First-principles data

r²SCAN gives Zr at the Σ13 (510)[001] STGB in bcc Mo (Mo substitutional site, 1.3 Å off the boundary plane, 1 solute/0.76 nm²) (remark: this method missed its lab check) an E_seg vs. substitutional solute in bulk Mo (E_seg < 0: segregation favored) of 0.04 eV.